r2SCAN+rVV10 predicts that C12H32CuLi2O18 (P1) has a valence band effective density of states Nv at room temperature of 5.9e+20 cm⁻³, a valence-band separation Ev1 − Ev2 within the VBM spin channel of 0.68 eV and an energy separation between the spin-up and spin-down valence-band maxima of 0.58 eV.
r2SCAN+rVV10 gives cubic perovskite cesium europium chloride a valence band effective density of states Nv at room temperature of 1.1e+21 cm⁻³ and a valence-band separation Ev1 − Ev2 within the VBM spin channel of 0.00 eV.
r2SCAN+U gives CaFePoO6 (No. 163) a valence band effective density of states Nv at room temperature of 1.2e+20 cm⁻³, a valence-band separation Ev1 − Ev2 within the VBM spin channel of 0.00 eV and an energy separation between the spin-up and spin-down valence-band maxima of 0.64 eV.
r2SCAN+U predicts that Ac2NiNpO8 (No. 2) has a valence band effective density of states Nv at room temperature of 2.5e+20 cm⁻³, a valence-band separation Ev1 − Ev2 within the VBM spin channel of 0.21 eV and an energy separation between the spin-up and spin-down valence-band maxima of 0.10 eV.
r2SCAN+U+rVV10 gives TlPuTiCl6 (No. 15) a valence band effective density of states Nv at room temperature of 1e+21 cm⁻³, a valence-band separation Ev1 − Ev2 within the VBM spin channel of 0.00 eV and an energy separation between the spin-up and spin-down valence-band maxima of 2.08 eV.
r2SCAN+U+rVV10 predicts that K2MnAuBr6 (No. 87) has a valence band effective density of states Nv at room temperature of 3.8e+19 cm⁻³, a valence-band separation Ev1 − Ev2 within the VBM spin channel of 0.93 eV and an energy separation between the spin-up and spin-down valence-band maxima of 0.16 eV.
r2SCAN+rVV10 gives CeHIBr (P-3m1) a valence band effective density of states Nv at room temperature of 2.5e+21 cm⁻³, a valence-band separation Ev1 − Ev2 within the VBM spin channel of 0.00 eV and an energy separation between the spin-up and spin-down valence-band maxima of 1.66 eV.
r2SCAN+U gives Ag2VO(P2O7) (No. 14) a valence band effective density of states Nv at room temperature of 2.8e+20 cm⁻³, a valence-band separation Ev1 − Ev2 within the VBM spin channel of 0.07 eV and an energy separation between the spin-up and spin-down valence-band maxima of 0.12 eV.
r2SCAN+U predicts that manganese(II,III) oxide (No. 12) has a valence band effective density of states Nv at room temperature of 8.2e+19 cm⁻³, a valence-band separation Ev1 − Ev2 within the VBM spin channel of 0.00 eV and an energy separation between the spin-up and spin-down valence-band maxima of 0.13 eV.
r2SCAN+U predicts that BaCo2Si2O7 (No. 15) has a valence band effective density of states Nv at room temperature of 4.7e+20 cm⁻³, a valence-band separation Ev1 − Ev2 within the VBM spin channel of 0.00 eV and an energy separation between the spin-up and spin-down valence-band maxima of 0.14 eV.
r2SCAN+U predicts that MgV3O6 (No. 1) has a valence band effective density of states Nv at room temperature of 3.3e+20 cm⁻³, a valence-band separation Ev1 − Ev2 within the VBM spin channel of 0.20 eV and an energy separation between the spin-up and spin-down valence-band maxima of 2.47 eV.
r²SCAN predicts that Mg3Ga2Cr12Se24 (No. 119) has a valence band effective density of states Nv at room temperature of 2.2e+20 cm⁻³, a valence-band separation Ev1 − Ev2 within the VBM spin channel of 0.00 eV and an energy separation between the spin-up and spin-down valence-band maxima of 0.25 eV.
r2SCAN+U+rVV10 predicts that nickel silicate hydroxide (No. 157) has a valence band effective density of states Nv at room temperature of 2.7e+20 cm⁻³, a valence-band separation Ev1 − Ev2 within the VBM spin channel of 0.00 eV and an energy separation between the spin-up and spin-down valence-band maxima of 0.93 eV.
r2SCAN+U predicts that ZnMoF6 (No. 12) has a valence band effective density of states Nv at room temperature of 1.2e+20 cm⁻³, a valence-band separation Ev1 − Ev2 within the VBM spin channel of 0.19 eV and an energy separation between the spin-up and spin-down valence-band maxima of 2.07 eV.
r2SCAN+U predicts that BaInCrF6 (No. 156) has a valence band effective density of states Nv at room temperature of 1.1e+20 cm⁻³, a valence-band separation Ev1 − Ev2 within the VBM spin channel of 0.96 eV and an energy separation between the spin-up and spin-down valence-band maxima of 0.10 eV.
r2SCAN+U gives K2NiCl2F2 (No. 12) a valence band effective density of states Nv at room temperature of 2.9e+20 cm⁻³, a valence-band separation Ev1 − Ev2 within the VBM spin channel of 0.08 eV and an energy separation between the spin-up and spin-down valence-band maxima of 0.45 eV.
r2SCAN+rVV10 predicts that CsKNbCl6 (No. 163) has a valence band effective density of states Nv at room temperature of 3.4e+20 cm⁻³, a valence-band separation Ev1 − Ev2 within the VBM spin channel of 0.00 eV and an energy separation between the spin-up and spin-down valence-band maxima of 2.53 eV.
r²SCAN predicts that K2Cu(SeO4)2 (No. 2) has a valence band effective density of states Nv at room temperature of 6.2e+20 cm⁻³, a valence-band separation Ev1 − Ev2 within the VBM spin channel of 0.73 eV and an energy separation between the spin-up and spin-down valence-band maxima of 0.58 eV.
r²SCAN gives PuB4O8 (C2/c) a valence band effective density of states Nv at room temperature of 6.6e+20 cm⁻³, a valence-band separation Ev1 − Ev2 within the VBM spin channel of 0.02 eV and an energy separation between the spin-up and spin-down valence-band maxima of 0.29 eV.
r2SCAN+U predicts that CuCoCrF6 (No. 163) has a valence band effective density of states Nv at room temperature of 1.9e+21 cm⁻³, a valence-band separation Ev1 − Ev2 within the VBM spin channel of 0.00 eV and an energy separation between the spin-up and spin-down valence-band maxima of 0.14 eV.
r2SCAN+rVV10 gives RbCuScCl6 (No. 5) a valence band effective density of states Nv at room temperature of 1.3e+21 cm⁻³, a valence-band separation Ev1 − Ev2 within the VBM spin channel of 0.26 eV and an energy separation between the spin-up and spin-down valence-band maxima of 0.01 eV.
r2SCAN+rVV10 predicts that CuZrF6·4H2O (No. 14) has a valence band effective density of states Nv at room temperature of 7.2e+20 cm⁻³, a valence-band separation Ev1 − Ev2 within the VBM spin channel of 0.00 eV and an energy separation between the spin-up and spin-down valence-band maxima of 0.77 eV.
r²SCAN gives KAmHfZrO6 (Cm) a valence band effective density of states Nv at room temperature of 7.6e+20 cm⁻³, a valence-band separation Ev1 − Ev2 within the VBM spin channel of 0.00 eV and an energy separation between the spin-up and spin-down valence-band maxima of 1.30 eV.
r2SCAN+U gives Na2SrWF8 (No. 47) a valence band effective density of states Nv at room temperature of 1.9e+20 cm⁻³, a valence-band separation Ev1 − Ev2 within the VBM spin channel of 0.20 eV and an energy separation between the spin-up and spin-down valence-band maxima of 1.38 eV.
r²SCAN predicts that CaEu2(BO3)2 (No. 12) has a valence band effective density of states Nv at room temperature of 1.3e+21 cm⁻³ and a valence-band separation Ev1 − Ev2 within the VBM spin channel of 0.00 eV.
r²SCAN gives Ta3P6TeO24 (No. 146) a valence band effective density of states Nv at room temperature of 5.9e+20 cm⁻³.
r²SCAN predicts that Li2PaNpO6 (No. 148) has a valence band effective density of states Nv at room temperature of 9.9e+19 cm⁻³, a valence-band separation Ev1 − Ev2 within the VBM spin channel of 0.58 eV and an energy separation between the spin-up and spin-down valence-band maxima of 1.84 eV.
r²SCAN predicts that Yb(CH3ON)2(HCO2)3 (No. 5) has a valence band effective density of states Nv at room temperature of 2.7e+20 cm⁻³, a valence-band separation Ev1 − Ev2 within the VBM spin channel of 0.02 eV and an energy separation between the spin-up and spin-down valence-band maxima of 0.08 eV.
r²SCAN predicts that SrCu2(TeO3)2Cl2 (No. 4) has a valence band effective density of states Nv at room temperature of 2.8e+20 cm⁻³, a valence-band separation Ev1 − Ev2 within the VBM spin channel of 0.05 eV and an energy separation between the spin-up and spin-down valence-band maxima of 0.14 eV.
r2SCAN+U predicts that ZnTi2(PO4)3 (No. 167) has a valence band effective density of states Nv at room temperature of 3.1e+20 cm⁻³, a valence-band separation Ev1 − Ev2 within the VBM spin channel of 0.00 eV and an energy separation between the spin-up and spin-down valence-band maxima of 2.77 eV.
r2SCAN+U+rVV10 gives NaMo6Br13 (No. 2) a valence band effective density of states Nv at room temperature of 7.1e+20 cm⁻³, a valence-band separation Ev1 − Ev2 within the VBM spin channel of 0.00 eV and an energy separation between the spin-up and spin-down valence-band maxima of 0.01 eV.
r2SCAN+rVV10 gives K2BaNpS4 (No. 10) a valence band effective density of states Nv at room temperature of 7.7e+19 cm⁻³, a valence-band separation Ev1 − Ev2 within the VBM spin channel of 0.17 eV and an energy separation between the spin-up and spin-down valence-band maxima of 0.60 eV.